Simulation summary

When an O atom (bonded to 2 In, 1 Ga and 1 Zn; 3.60 Å from the defect) at interstitial H (charge -1; as a hydroxyl; nearest metals Zn at 2.4 Å, Zn at 2.4 Å, In at 2.5 Å, Ga at 2.6 Å and In at 2.6 Å) in amorphous InGaZnO4 (cooled at 270 K/ps) is calculated with r2SCAN meta-GGA (remark: not checked against measurements; a learned potential made the glass; metals trap two of the electrons, and in HSE06 such forms are almost never as stable as charge +1; without the cell's charged background, about 0.2 eV higher per unit of positive charge; with the core hole its sign may differ), the O 1s BE shift (initial state only) vs. mean O BE of the defect-free film is 0.53 eV and the O 1s binding energy shift without final-state effects, relative to the same atom in the absence of the defect is -0.08 eV.